Computed values

Vanadium substituting for Al in alpha-Al2O3 [R-3c, rhombohedral] (charge 0, spin 1, about C3 symmetry, nucleus: Al with 6 O at 1.84 to 1.98 Å, 3.24 Å from the atom with the most spin, mean of 3 alike) was studied in HSE06 (remark: the isotropic part lacks core polarization), where its principal ²⁷Al hyperfine value (smallest in size) equals 4.19 MHz, its principal ²⁷Al hyperfine value (middle in size) equals 4.35 MHz and its principal ²⁷Al hyperfine value (largest in size) equals 6.51 MHz.